DFT results

compound; symmetry; system; method; remark; result; measured
wurtzite cadmium sulphide; -; -; OFR2; -; theoretical minimum direct band gap 1.264 eV; band gap = 2.5 eV (wurtzite)
Mg5SSe4; Immm, no. 71; -; DFT-PBEsol; without LO-TO splitting; highest-frequency Γ mode without LO–TO splitting 312 1/cm; -
Ga6AlP5As2; R3m, no. 160; -; hybrid DFT (HSE06); -; CBM effective mass 0.31 m_e; -
Al3PAsSb; C222, no. 21; -; GW (G0W0 from r2SCAN); -; theoretical minimum direct band gap 1.747 eV; -
Be2Zn3CdSeS3Te2; P1, no. 1; -; PET-MAD-S 1.6+D3(BJ) (machine-learned potential); -; "transverse acoustic velocity vT in polycrystalline form 2.585 km/s; elastic Debye temperature θD 309.3 K"; -
Ru-Pt-Rh-Al compound RuPt2RhAl2; P-4m2, no. 115; -; hybrid DFT (HSE06); -; theoretical electronic band gap 0.0 eV; -
inverse perovskite Sc3InN; -; ε = -3.6% along [110], all other strain components zero; HISS; -; "near-Fermi-level density of states (DOS, window half-width ≈ 0.2 eV) 0.394 states/eV per atom; strain energy Es 19.34 meV per atom; uniaxial stress (+ tensile, − compressive) -10.24 GPa"; -
MgCd4O5 (magnesium cadmium oxide); I4/m, no. 87; -1% biaxial strain parallel to (100); hybrid DFT (HSE06); -; "theoretical minimum direct band gap 2.665 eV; strain energy Es 1.716 meV per atom; half-trace of the in-plane stress tensor (compression negative) -2.259 GPa"; -